a-InGaZnO<sub>4</sub> with OH coverage of 6.9 nm⁻², C atom (in C6H15O3Ti; bonded to 3 H and C; one of 4 alike) of the adsorbed product of the step O-Ti(OiPr)3* + H2O → O-Ti(OH)(OiPr)2* + iPrOH (earlier: Ti(OiPr)4 binds at O-H and loses OiPr as iPrOH), coverage 0.86 per nm² / HSE06 ΔSCF on r2SCAN+rVV10 geometries (remark: not checked against measurements; one small patch, and a learned potential made the glass; the surface is metastable, as it has a lower form; the product may have lower forms) / core-level C 1s binding-energy shift (relative to C bonded to 3 H and C in gaseous Ti(OiPr)4) -0.32 eV
In1 P1 (F-43m), P vacancy at the In-core 30° Shockley partial, Burgers vector 1/6⟨112⟩, line along ⟨110⟩, glide plane (111), core structure: glide set, with its core atoms paired along the line, one defect per 16.7 Å of line / r²SCAN (remark: this method missed its lab check in Si; the core shifts or is rebuilt, so it depends on the defects' spacing; includes the potential of a charged line, which depends on the cell) / binding energy to the dislocation (positive = attractive) at a Fermi level 0.56 eV above the VBM 1.09 eV / binding energy to the dislocation (positive = attractive) at a Fermi level 1.01 eV above the VBM 1.00 eV
short-circuited metal-insulator-metal stack (metal: Pt(111), insulator: wurtzite Al<sub>0.67</sub>Sc<sub>0.33</sub>N(0001)), 8 cation planes thick, ordered alloy with zigzag chains of the rarer cation, fcc Pt strained to fit the film, abrupt single-domain model, with Ti in place of the metal of the electrode's first plane at its top interface, polarized away from the top interface / r2SCAN+rVV10 (remark: the same calculation in HSE06 missed its lab check; an electrode reconstructed) / conduction-band offset from the electrode Fermi level (P away from the interface) 0.54 eV / φ<sub>Bn</sub> at the interface where P points from the film into the electrode 2.27 eV / p-type Schottky barrier with polarisation pointing away from the interface 2.88 eV / hole injection barrier at the electrode to which the polarization points 1.14 eV
amorphous In-Zn oxide (In:Zn = 2:1), O atom (bonded to 3 In and 1 Zn; 3.83 Å from the defect) at interstitial H (charge -1; as a hydroxyl; nearest metals In at 2.4 Å, In at 2.6 Å, Zn at 2.7 Å, Zn at 2.7 Å and In at 2.8 Å) / r²SCAN (remark: not checked against measurements; a learned potential made the glass; it may ionize in a larger cell; metals trap two of the electrons, and in HSE06 such forms are almost never as stable as charge +1; without the cell's charged background, about 0.2 eV higher per unit of positive charge; with the core hole its sign may differ) / O 1s binding energy shift in the initial-state approximation, relative to the O mean in the pristine film 0.34 eV / initial-state O 1s core-level binding energy shift relative to the same atom in the defect-free structure 0.23 eV
amorphous phase of ZnSnO<sub>3</sub>, reaction Sn-O + HF → Sn-F + H-O of one molecule with one Sn-O bond, at one 2.05 Å bond picked for a low transition state, with the attacked Sn bonded to 6 O, and the leaving O to 3 Sn at angles of 109° and 144° to the bond / PBE0-D3(BJ) on r2SCAN+rVV10 geometries (remark: barely checked against measurements; a learned potential made the glass; probably about 0.2 eV too low, to judge by coupled cluster on molecules; the search is unsure in glasses with a metal; the attacked bond doesn't fully break) / activation energy relative to the molecule's lowest-energy state next to the bond 0.30 eV
fluorinated (111) surface of cubic bixbyite In<sub>2</sub>O<sub>3</sub> with 3.4 bridging F atoms per nm², O atom (in C5H7O2; bonded to C, and to In of the surface; one of 2 alike) of reacted acetylacetone (enol) (split into C5H7O2 (on In) and H (on O)), coverage 0.56 per nm² / PBEsol ΔSCF on r2SCAN+rVV10 geometries (remark: its lab check passed, but had no case like this; other products may be lower) / O 1s core ionization energy (relative to the vacuum level of the surface with no adsorbate, calibrated using one experimental peak) 536.91 eV / O 1s binding energy shift relative to the substrate peak 1.33 eV
non-crystalline Al<sub>2</sub>O<sub>3</sub> with F, in reconstructed form, one impact of a neutral 25 eV H atom, incident along the normal, on a line that passes 1.32 Å from F 0.7 Å above the top and 1.45 Å from Al 0.5 Å below the top, slab at 0 K, at the moment of the greatest force on the projectile / PBEsol on r2SCAN geometries (remark: not checked against measurements; one trajectory, not a mean; a learned potential made the glass) / potential energy V (zero for the slab at rest with the projectile far away) 12.24 eV
Mo3Si (Pm-3n), K migration by the vacancy mechanism, on Mo's site, paired with a vacancy of Mo / RPBE on r2SCAN geometries (remark: not checked against measurements) / binding energy of the solute–vacancy pair (positive values mean binding) 2.33 eV